First-principles data

Q: What does LDA give for KLaTi2O6 (No. 123) ((001)-plane biaxial strain: -1%)?
A: The electron effective mass m* is 0.57 m₀.

Task: estimate the LAK result for Zr2GeSiO8 (No. 12).
Answer: electron effective mass m* 0.48 m₀

Task: estimate the PBE result for ilmenite potassium metaantimonate.
Answer: electron effective mass m* 0.44 m₀

Q: What does PBEsol give for InGaAl2S6 (No. 164)?
A: The electron effective mass m* is 0.44 m₀.

Q: What does r2SCAN give for Ba3NiTa2O9 (barium nickel tantalate) (No. 164) (remark: doubtful)?
A: The electron effective mass m* is 1.49 m₀.

Task: estimate the r2SCAN result for KLiMn3O6 (No. 5) (at 12 GPa) (remark: doubtful).
Answer: electron effective mass m* 2.56 m₀

Task: estimate the PBEsol result for SnPtS4 (No. 74) (+4.5% shear, axes [100] and [010]) (remark: doubtful).
Answer: electron effective mass m* 0.45 m₀

Task: estimate the PBEsol result for 2H-silicon carbide (No. 186) (uniaxial [11-20] strain of -0.75%).
Answer: electron effective mass m* 0.35 m₀
In the lab, unstrained SiC (phase not stated) shows an electron mass of 0.6 m_e (mean value).

Task: estimate the PBE result for ordered PbSe0.125Te0.875 (No. 12) (uniaxial [010] strain of +1.6%).
Answer: electron effective mass m* 0.14 m₀

Q: What does LDA give for CuAsF4 (No. 166)?
A: The electron effective mass m* is 1.06 m₀.

Task: estimate the PBE result for LiAlTe2 (lithium aluminum telluride) (No. 160).
Answer: electron effective mass m* 0.14 m₀

Task: estimate the PBE result for HfTi3O8 (Cm).
Answer: electron effective mass m* 0.74 m₀

Q: What does SCAN give for ordered Sc0.5Al0.5N (No. 123) (+4.5% shear, axes [100] and [001])?
A: The electron effective mass m* is 0.28 m₀.

Task: estimate the PBEsol result for InGa2AlS6 (No. 8).
Answer: electron effective mass m* 0.16 m₀

Q: What does PBEsol give for ordered Ga0.5Al0.5N (No. 31) (biaxially strained by +3% in the (100) plane, cell otherwise fixed)?
A: The electron effective mass m* is 0.22 m₀.

Q: What does PBE+U give for Pb3Zr2SnO9 (No. 38)?
A: The electron effective mass m* is 0.39 m₀.